Calculated properties

1. Al3GaNbZr (space group R3m): PET-MAD-S 1.6 (machine-learned potential) bulk modulus B0 130 GPa
2. NbS4Te2W2 (space group Cm): rVV10 bulk modulus B0 49 GPa
3. TaTi3C4 (space group Cmmm): PET-OMat-S (machine-learned potential) bulk modulus B0 265 GPa
4. NbPt2Ru4Ta (space group I4/mmm): SevenNet-0 (machine-learned potential) bulk modulus B0 287 GPa
5. Cu3FrS2 (space group P-3m1): GGA-PBEsol bulk modulus B0 19 GPa
6. Ti3C2N (space group I4/mmm): r²SCAN bulk modulus B0 275 GPa
7. BaCdO2 (space group P3121): BEEF-vdW bulk modulus B0 64 GPa
8. O6PbSn3 (space group R3): GGA-PBEsol bulk modulus B0 27 GPa
9. Be3Zn3Se5Te (space group P3m1): PET-OMAD-S (machine-learned potential) bulk modulus B0 65 GPa
10. Hf3Pd2Si4Ta (space group Cm): GGA-PBEsol bulk modulus B0 184 GPa
11. Ga4Pd3Y (space group P4/mmm): PET-OMat-S (machine-learned potential) bulk modulus B0 95 GPa
12. Cd3Se2Te2Zn (space group Amm2): GGA-PBEsol bulk modulus B0 48 GPa
13. Ag2Ti (space group P6/mmm): HSE bulk modulus B0 114 GPa
14. PtTa (space group P4/mmm): GGA-PBEsol bulk modulus B0 274 GPa
15. CdO4Zn3 (space group P-43m): PET-MAD-S 1.6 (machine-learned potential) bulk modulus B0 136 GPa
16. L12 TiIr3 (space group Pm-3m): GGA-PBEsol bulk modulus B0 328 GPa
17. HfSiTi (space group I4/mmm): PET-OMat-S (machine-learned potential) bulk modulus B0 134 GPa
18. Al4Ge2LaNi (space group R-3m): HSE bulk modulus B0 90 GPa
19. GeRh2Zn (space group P4/mmm): HSE bulk modulus B0 198 GPa
20. Cd2Hg2Te5Zn (space group R3m): GGA-PBEsol bulk modulus B0 43 GPa
21. BeHg2S5Zn2 (space group R3m): GGA-PBEsol bulk modulus B0 70 GPa
22. BrCl2HNa4 (space group P2/m): PET-OMAD-S+D3(BJ) (machine-learned potential) bulk modulus B0 27 GPa
23. AlBaCaCu (space group R3m): PET-OMat-S (machine-learned potential) bulk modulus B0 18 GPa
24. Au5Ni (space group P4/mmm): GGA-PBEsol bulk modulus B0 181 GPa
25. Cs2PbCl2Br2 (space group I4/mmm): SevenNet-0 (machine-learned potential) bulk modulus B0 14 GPa
26. InP3S3Tl4 (space group Pmm2): PET-OMat-S (machine-learned potential) bulk modulus B0 27 GPa
27. rock salt AgCl: PET-OMAD-S (machine-learned potential) bulk modulus B0 53 GPa; vs measured: bulk modulus 44 GPa
28. TaMoCN (space group P-3m1): PET-MAD-S 1.6 (machine-learned potential) bulk modulus B0 272 GPa
29. AuBiO4 (space group I-4): MACE-MPA-0 (machine-learned potential) (remark: doubtful: it relaxed to a cell whose proportions differ from the given one's by over 8%) bulk modulus B0 28 GPa
30. HgZn3STe3 (space group P3m1): Stillinger-Weber (force field) bulk modulus B0 64 GPa
31. BiNaSeTe (space group R3m): vdW-DF-C09 bulk modulus B0 36 GPa
32. MoWSe2Te2 (space group P-6m2): r2SCAN+rVV10 bulk modulus B0 46 GPa